Calculated properties

amorphous multicomponent oxide with In, Ga and Zn cations in a mole ratio of 1:2:1, O atom (neighbours Ga at 1.84 Å (which has 4 O), Ga at 1.86 Å (4 O), Zn at 1.90 Å (4 O); 2.65 Å from the defect) at an O vacancy holding one H (charge +1; as H on metal; the missing O was bonded to 3 Ga; nearest metals Ga at 1.7 Å, Ga at 2.7 Å, Zn at 3.2 Å, Ga at 3.3 Å and Zn at 3.5 Å)
functional: DFT (r2SCAN)
remark: such values missed their lab check; a learned potential made the glass
C_Q (e²qQ/h) of ¹⁷O: 5.80 MHz
asymmetry parameter η of the electric field gradient tensor: 0.36

a-InGaZnO4 (low density, 5.53 g/cc), O atom (bonded to 2 In and 1 Zn; 2.98 Å from the defect) at interstitial H (charge -1; as H on metal; nearest metals In at 1.9 Å, In at 2.3 Å, Ga at 3.2 Å, In at 3.2 Å and In at 3.3 Å)
functional: DFT (r2SCAN)
remark: such values missed their lab check; a learned potential made the glass; usually not the lowest form at this charge
C_Q (e²qQ/h) of ¹⁷O: -2.79 MHz
asymmetry parameter η of the electric field gradient tensor: 0.62

diamond cubic Si in Fd-3m, Se on Si's site next to a vacancy of Si, charge 0, spin 1, about C3v symmetry, nucleus: Si with 3 Si at 2.35 to 2.37 Å, with the most spin, mean of 3 alike
functional: PBEsol on HSE06 geometries
remark: the ground state is unsure; the isotropic part lacks core polarization
isotropic part of the ²⁹Si hyperfine tensor: -198 MHz
silicon-29 dipolar hyperfine coupling constant (A∥ − A_iso)/2: -14.1 MHz

breakdown of CHCHCHCHCHCHCHC already adsorbed on Al-terminated θ-CuAl2(001) into co-products CHCHCHCH* and CHCHCHC*
functional: rev-vdW-DF2
C···C distance in the TS, breaking bond: 2.27 Å
imaginary frequency of the transition state (magnitude, rigid slab): 366 cm-1
net adsorbate charge at the transition state from Bader analysis: -4.93 e
ΔZPE‡ (forward): -0.10 eV